La3BiO7 (space group Cmcm, #63); r2SCAN with the gap of HSE06, with independent particles; highest principal refractive index n_max (λ → ∞): 2.07; oscillator energy in the single-oscillator model of refractive index dispersion: 8.0 eV
Sc2W3O12 (space group Pbcn); r2SCAN with the gap of HSE06, with independent particles; highest principal refractive index n_max (λ → ∞): 1.78; oscillator energy in the single-oscillator model of refractive index dispersion: 9.3 eV
defect chalcopyrite HgIn2Te4 (space group I-4, #82); r2SCAN+rVV10 with the gap of HSE06, with independent particles; highest principal refractive index n_max (λ → ∞): 3.09; oscillator energy in the single-oscillator model of refractive index dispersion: 3.5 eV
Cu6TaNbTe8 (space group P-4m2); r2SCAN with the gap of HSE06, with independent particles; highest principal refractive index n_max (λ → ∞): 3.04; oscillator energy in the single-oscillator model of refractive index dispersion: 3.9 eV
α-quartz GeO2 (space group P3121, #152), gap: G0W0; r2SCAN with the gap of G0W0@r2SCAN, with independent particles; highest principal refractive index n_max (λ → ∞): 1.64; oscillator energy in the single-oscillator model of refractive index dispersion: 13.1 eV
SrLaMgTaO6 (space group Pc, #7); r2SCAN with the gap of HSE06, with independent particles; highest principal refractive index n_max (λ → ∞): 2.01; oscillator energy in the single-oscillator model of refractive index dispersion: 9.9 eV
Ba3Ta2O8 (space group R-3m, #166); r2SCAN with the gap of HSE06, with independent particles; highest principal refractive index n_max (λ → ∞): 1.89; oscillator energy in the single-oscillator model of refractive index dispersion: 10.4 eV
Ca5Al2Sb6 (space group Pbam, #55); r2SCAN with the gap of HSE06, with independent particles; highest principal refractive index n_max (λ → ∞): 3.60; oscillator energy in the single-oscillator model of refractive index dispersion: 2.7 eV
stannite Cu2ZnSiTe4 (space group I-42m, #121); r2SCAN with the gap of HSE06, with independent particles; highest principal refractive index n_max (λ → ∞): 3.23; oscillator energy in the single-oscillator model of refractive index dispersion: 3.3 eV
AlAs; r2SCAN with the gap of HSE06, with independent particles; highest principal refractive index n_max (λ → ∞): 2.84; oscillator energy in the single-oscillator model of refractive index dispersion: 5.2 eV
Zn5Te4Se (space group P3m1); r2SCAN+rVV10 with the gap of HSE06, with independent particles; highest principal refractive index n_max (λ → ∞): 2.70; oscillator energy in the single-oscillator model of refractive index dispersion: 5.0 eV
Cd3In2Se6 (space group R3, #146); r2SCAN+rVV10 with the gap of HSE06, with independent particles; highest principal refractive index n_max (λ → ∞): 2.54; oscillator energy in the single-oscillator model of refractive index dispersion: 4.7 eV
Sr3(AsO4)2 (space group R-3m, #166); r2SCAN with the gap of HSE06, with independent particles; highest principal refractive index n_max (λ → ∞): 1.77; oscillator energy in the single-oscillator model of refractive index dispersion: 12.0 eV
K3NaW2O8 (space group C2/c); r2SCAN with the gap of HSE06, with independent particles; highest principal refractive index n_max (λ → ∞): 1.71; oscillator energy in the single-oscillator model of refractive index dispersion: 10.3 eV
KInTe2 (space group I4/mcm, #140); r2SCAN+rVV10 with the gap of HSE06, with independent particles; highest principal refractive index n_max (λ → ∞): 2.83; oscillator energy in the single-oscillator model of refractive index dispersion: 4.4 eV
Ag3AsS4 (space group Pmn21); r2SCAN+rVV10 with the gap of HSE06, with independent particles; highest principal refractive index n_max (λ → ∞): 2.69; oscillator energy in the single-oscillator model of refractive index dispersion: 4.7 eV